Simulation summary

[rev-vdW-DF2] amorphous SiO2 surface with 4.1 OH groups per nm², band of the antisymmetric C-H stretch of CH2 bonded to C and N (2 modes per cell) at the reacting site after the step O-H* + Hf(NEtMe)4 → O-Hf(NEtMe)3* + HNEtMe, A_cell = 1.5 nm² (remark: not checked against measurements; one small patch, and a learned potential made the glass; the product may have lower forms): infrared intensity (per cell, field normal to the surface) = 34 km/mol
[PBEsol] β-Si3N4(0001) with 6.0 NH2 and 6.0 NH per nm², band of the Si-N stretch of NH2 bonded to Si (mixed with the motion of the slab's own bonds; 2 modes per cell) at the reacting site before the step N-H* + SiMe2(NMe2)2 → N-SiMe2(NMe2)* + HNMe2, 1.5 nm² cell (remark: not checked against measurements; rough, from few k-points): infrared intensity (per cell, summed over both in-plane directions) = 200 km/mol
[PBEsol] H-passivated Si(001)-2×1, band of the Ge-H stretch of GeH bonded to Ge and two Si (2 modes per cell) at the reacting site after the step H* + H* → H2(g) (with one atom from each of two neighbouring top atoms that aren't dimerised (GeH-H and GeH-H); each site atom also has an outer H), A_cell = 2.4 nm² (remark: not checked against measurements; the product may have lower forms; rough, from few k-points): infrared intensity (per cell, summed over both in-plane directions) = 76 km/mol
[r2SCAN+rVV10] Ge(100)-(2×1), with one H on each dimer atom, band of the symmetric N-C stretch of CH3 bonded to N (mixed with the rock of CH3 bonded to N; 3 modes per cell) at the reacting site after the step Ge-H* + Hf(NMe2)4 → Ge-Hf(NMe2)3* + HNMe2, 1.3 nm² cell (remark: not checked against measurements; this method's intensities are noisy on Si and Ge, and weak ones by twofold or more; the product may have lower forms): infrared intensity (per cell, field normal to the surface) = 13 km/mol